First-principles data

Formula & Space group & System & Functional & Lattice thermal conductivity within one 100 nm grain (a) [W/(m K)] & Lattice thermal conductivity within one 100 nm grain (b) [W/(m K)] & Lattice thermal conductivity within one 100 nm grain (c) [W/(m K)] \\
\hline
CaLaO$_{4}$B & Pnma, #62 & 300 K & r2SCAN meta-GGA & 1.1 & 2.3 & 1.2 \\
potassium lutetium double phosphate (K$_{3}$Lu(PO$_{4}$)$_{2}$) & P2$_{1}$/m, #11 & 300 K & r2SCAN meta-GGA & 0.71 & 1.4 & 0.98 \\
Mo$_{2}$YCaO$_{8}$ & I$\bar{4}$, #82 & 300 K & r2SCAN+U & 2.8 & 2.8 & 1.8 \\